gaseous RuC4O4, the monomer of Ru3(CO)12, from the crystal with space group P21/c, 4 formula units per primitive cell
functional: rev-vdW-DF2
magnitude of the molecular dipole: 0.00 D
lowest normal-mode frequency (harmonic): 24 cm-1

bixbyite In2O3 (space group Ia-3), S on O's site, net spin 1 μB at charge +1 and 0 μB at charge 0
functional: HISS + one-dimensional multiphonon theory with HSE06 coupling
remark: one charge is never the lowest (negative U); the host also self-traps holes; from an extrapolated curve; such values missed their lab check badly, and real capture can be far faster
direct NMP hole capture cross section, 300 K, charge state 0: 7.4e-16 cm²

Si(100)-(2×1), with one NH2 and one H on each dimer, and every NH2 on the same side of the row, N atom (in C9H24HfN3; bonded to 2 C and Hf; one of 3 alike) of the adsorbed product of the step N-H* + Hf(NEtMe)4 → N-Hf(NEtMe)3* + HNEtMe, coverage 0.85 per nm²
functional: PBEsol ΔSCF on r²SCAN+rVV10 geometries
remark: its lab check passed, but had no case like this; the product may have lower forms
N 1s binding energy (referenced to the vacuum level of the adsorbate-free surface, calibrated to one measured line): 401.62 eV

elementary step I2_ads → 2 I_ads at the Al-terminated Al3Ti(110) surface
functional: harmonic transition-state theory on r²SCAN+rVV10//rev-vdW-DF2
remark: the same calculation in rev-vdW-DF2 missed its lab check on barriers; no saddle, as the path falls straight to the products; a reactant or product has no intact minimum
log10 of the backward rate constant in site⁻¹ s⁻¹ at 300 °C and unit coverages: 6.9